Calculated properties

[PBEsol] MgTlInCl₄ (space group #8): calculated bandgap energy = 2.65 eV
[PBEsol] In₃Al₄P₄As₃ (space group #160), on the lattice of In3Ga4P4As3: calculated bandgap energy = 0.81 eV